Calculated properties

InGaZnO4 in a low-density amorphous state at 4.75 g/cm³, In atom (bonded to 5 O; 2.78 Å from the defect) at an O vacancy holding two H (charge +2; as one H on metal and a hydroxyl; the missing O was bonded to 2 In, 1 Ga and 1 Zn; nearest metals Ga at 1.9 Å, In at 2.2 Å, In at 2.6 Å, Zn at 2.6 Å and Zn at 3.5 Å) / HSE06 on r²SCAN geometries (remark: such values missed their lab check, which had only other elements; a learned potential made the glass) / ¹¹⁵In NQCC (C_Q) 184 MHz